Simulation summary

r²SCAN predicts that orthorhombic Zr2CoNiGe2 [Pmc21, No. 26] (1 + 1 superlattice) has an average distance between Ni and its 4 nearest neighbours of 2.450 Å.